First-principles data

With r²SCAN, we obtain for the CoFe$_{6}$Rh$_{2}$(105) surface (I4/mmm) a work function of 4.31 eV.
With r2SCAN+rVV10, we obtain for the Sb$_{2}$SnZn$_{2}$(041) surface (Cmcm) a work function of 4.78 eV.
Calculations on the AlMn$_{3}$Ti$_{2}$(11-2) surface (C2/m) with r²SCAN yield a work function of 4.11 eV.
With r²SCAN, we obtain for the (130) surface of ScW2CoB3 (Cmcm) a work function of 4.36 eV.